According to DFT-r2SCAN, orthorhombic Zn₂Ga₃MoO₈ (space group P222₁, no. 17) has a heat of formation of -1.94 eV atom⁻¹.
According to DFT-r2SCAN, trigonal Li₂Ti₂VN₅ (space group P3̄m1, no. 164) has a heat of formation of -1.26 eV atom⁻¹.
According to HSE06+D3, triclinic BaFe₂O₃(OH)₂·9H₂O (space group P1̄, no. 2) has a heat of formation of -1.28 eV atom⁻¹.
According to r2SCAN+rVV10, orthorhombic Ni₂ZrCN₄ (space group Pmm2, no. 25) has a heat of formation of -0.45 eV atom⁻¹.
At the DFT-r2SCAN level, tetragonal Ta₂RhZn (space group P4mm, no. 99) shows a heat of formation of -0.32 eV atom⁻¹.
According to DFT-r2SCAN, orthorhombic ordered Ba₀.₅Ca₀.₅SnSb₂ (space group Cmme, no. 67) has a heat of formation of -0.57 eV atom⁻¹.
According to r2SCAN+rVV10, orthorhombic BaSn₂Sb₂ (space group Pnma, no. 62) has a heat of formation of -0.51 eV atom⁻¹.
At the r2SCAN+U level, Ca3Co2O5 (space group P2/m) shows a heat of formation of -2.39 eV atom⁻¹.
At the DFT-r2SCAN level, monoclinic Sr₂Co₂ScN₃ (space group P2/m, no. 10) shows a heat of formation of -0.90 eV atom⁻¹.
At the DFT-r2SCAN level, triclinic GaGe₃N₅ (space group P1, no. 1) shows a heat of formation of -0.16 eV atom⁻¹.
According to DFT-r2SCAN, rhombohedral Cr₂Be₁₇ (space group R3̄m, no. 166) (ISPIN = 1) has a heat of formation of -0.01 eV atom⁻¹.
At the DFT-r2SCAN level, hexagonal TiFe₂ (space group P6₃/mmc, no. 194) shows a heat of formation of -0.21 eV atom⁻¹. Experimentally, TiFe2 (hexagonal, P63/mmc) has a formation enthalpy of -87.4 kJ/mol (298 K).
According to DFT-r2SCAN, Zr3MoN5 (space group P63/mcm) has a heat of formation of -1.29 eV atom⁻¹.
According to r2SCAN+rVV10, hexagonal K₁₈SbP₅ (space group P6̄m2, no. 187) has a heat of formation of -0.39 eV atom⁻¹.
At the DFT-r2SCAN level, HfCo6Pd8 (space group P-3) shows a heat of formation of -0.20 eV atom⁻¹.
According to r2SCAN+rVV10, Li2CoTa3S7 (space group Pm) has a heat of formation of -1.25 eV atom⁻¹.
At the r2SCAN+U level, orthorhombic CuCrO₄ (space group Cmcm, no. 63) shows a heat of formation of -1.36 eV atom⁻¹.
According to DFT-r2SCAN, rhombohedral CrRu₇Si₈ (space group R3, no. 146) has a heat of formation of -0.62 eV atom⁻¹.
At the DFT (LDA) level, monoclinic Ba₁₂Lu₅Bi₉O₄₂ (space group C2/m, no. 12) shows a heat of formation of -2.45 eV atom⁻¹.
According to DFT-r2SCAN, tetragonal V₂FeC₂ (space group I4/mmm, no. 139) has a heat of formation of -0.38 eV atom⁻¹.
At the r2SCAN+U level, monoclinic Zn₂Ni₂O₅ (space group Pc, no. 7) shows a heat of formation of -1.24 eV atom⁻¹.
At the r2SCAN+U level, monoclinic Mg₃V₇Si₅O₂₀ (space group C2/m, no. 12) shows a heat of formation of -2.75 eV atom⁻¹.
At the r2SCAN+U level, rhombohedral CdNiO₂ (space group R3̄m, no. 166) shows a heat of formation of -1.21 eV atom⁻¹.
At the r2SCAN+rVV10 level, orthorhombic Mo₃S₇ (space group Cmcm, no. 63) shows a heat of formation of -0.62 eV atom⁻¹.